DFT results

With r2SCAN meta-GGA, we obtain for S in dilute solid solution in monoclinic Ti2V2C3 in C2/m a solution energy of S on the C site of -0.63 eV, an enthalpy of solution of S substituting for C at the solubility limit of 2.26 eV and a relaxation volume of S on the C site of 9.4 Å^3.